According to r²SCAN molecular dynamics, the recoil ejection of H from the surface of α-cristobalite SiO2(101) with 4.9 single silanols per nm² (outermost H coordinated to 1 O of the surface, one run after a 7.426 eV kick straight out along the normal, lateral cell area 1.63 nm², 0 K) has a m(H) within the atomic spheres at t = 1.46 fs of 0.00 μ_B, a m(H) within the atomic spheres at t = 3.12 fs of 0.00 μ_B, a m(H) within the atomic spheres at t = 5.22 fs of 0.19 μ_B, a m(H) within the atomic spheres at t = 9.16 fs of 0.32 μ_B and a m(H) within the atomic spheres at t = 14.97 fs of 0.37 μ_B. According to r2SCAN, the (221) boundary between rutile TiO₂ grains tilted symmetrically about [11̄0] (remark: from thin grains and few k-points, so it can be tenths of an eV off; the two grains' band edges are offset, which narrows the gap; may depend on the cell's size) has a highest occupied level relative to the bulk valence band maximum of -0.19 eV and a lowest unoccupied level relative to the bulk conduction band minimum of 0.10 eV.